{"compound": "MgGeSbAs", "space_group": "Ama2, no. 40", "system": "C2 order with 58% unlike pairs", "method": "r²SCAN", "density of states within about 0.4 eV of the Fermi level [states/eV per atom]": 0.243, "energy relative to the I212121 order [meV/atom]": 57.30}
{"compound": "Ti2Ag5", "space_group": "I4/mmm, no. 139", "system": "+1.5% uniaxial strain along [100]", "method": "EAM (force field)", "energy relative to the unstrained cell [meV/atom]": 0.903, "uniaxial stress, positive in tension [GPa]": 1.010}
{"compound": "scandium orthotantalate", "space_group": "Cmmm, no. 65", "system": "+2% uniaxial strain along [010], other dimensions held", "method": "SevenNet-0 (machine-learned potential)", "energy relative to the unstrained cell [meV/atom]": 3.621, "uniaxial stress, positive in tension [GPa]": 4.534}
{"compound": "In2SbAs", "space_group": "P-6m2, no. 187", "system": "at 4 GPa", "method": "PET-MAD-S 1.6 (machine-learned potential)", "volume [Å³ per atom]": 24.3}